Calculated properties

crystal & symmetry & system & theory & remark & reduction of the lattice thermal conductivity at 300 K [%] & added thermal resistivity at 300 K [m K/kW] \\
\hline
beta-Ga2O3 & C2/m & vacancy on O's site, threefold (two tetrahedral Ga neighbors) O site, neutral, 1e20 defects/cm³, averaged over directions & r2SCAN + T-matrix and Boltzmann transport & this method missed its lab check; probably a little high, from the phonon mesh; a lower structure may have been missed; this charge state may not be the stable one & 11 & 6.5 \\
InN (indium nitride) & - & indium-site phosphorus, +2 charge state, 1 × 10²⁰ defects per cm³, excluding scattering by free carriers, isotropic average & PBEsol (partly with r2SCAN force constants) + T-matrix and Boltzmann transport & the same calculation in r2SCAN missed its lab check on dopants that give free carriers; the defect's scattering is probably a little low; the host's gap nearly or wholly closes in this functional & 52 & 9.6 \\
C & Fd$\bar{3}$m, no. 227 & substitutional nickel, defect conc. 1E20/cm3, q = -1, 3 unpaired e⁻, excl. free-carrier scattering & PBEsol (partly with r2SCAN force constants) + T-matrix and Boltzmann transport & the same calculation in r2SCAN missed its lab check on dopants that give free carriers; leaves out scattering by the defect's spin or reorientation; from a small supercell, whose images affect the defect strongly & 74 & 1.2 \\
wurtzite BeO & P6$_{3}$mc, no. 186 & oxygen-site nitrogen, -1 charge state, 1 × 10²⁰ defects per cm³, excluding scattering by free carriers, isotropic average & PBEsol (partly with r2SCAN force constants) + T-matrix and Boltzmann transport & the same calculation in r2SCAN missed its lab check on dopants that give free carriers; the defect's scattering is probably a little low; the change in the bonds probably reaches beyond the atoms calculated & 14 & 0.43 \\
GaAs (gallium arsenide) & - & gallium-site tungsten, defect conc. 1E20/cm3, q = +1, 2 unpaired e⁻, excl. free-carrier scattering & PBEsol (partly with r2SCAN force constants) + T-matrix and Boltzmann transport & the same calculation in r2SCAN missed its lab check on dopants that give free carriers; the defect's scattering is probably a little low; leaves out scattering by the defect's spin or reorientation & 41 & 20 \\
zinc-blende BN & - & nitrogen-site oxygen, 1E20 defects/cc, defect charge +1, free-carrier scattering off & HSE06 (partly with r2SCAN force constants) + T-matrix and Boltzmann transport & the same calculation in r2SCAN missed its lab check on dopants that give free carriers; the defect's scattering is probably a little low & 19 & 0.27 \\
zinc-blende Ge$_{0.5}$Si$_{0.5}$ & - & nitrogen interstitial, ordered approximant, net defect charge -1 e, 1×10²⁶ defects/m³, e-ph scattering omitted & HSE06 (partly with r2SCAN force constants) + T-matrix and Boltzmann transport & the same calculation in r2SCAN missed its lab check on dopants that give free carriers; from a small supercell, whose images affect the defect strongly; the real, disordered material conducts heat much less well & 62 & 12 \\
3C-SiC & F-43m & F on C's site, charge +1, F relaxed off the site, no free-carrier scattering, 1e20 defects/cm³ & r2SCAN + T-matrix and Boltzmann transport & this method missed its lab check on dopants that give free carriers; the defect's scattering is probably a little low; may not be converged in the phonon mesh; its structure depends on the supercell's size & 58 & 2.8 \\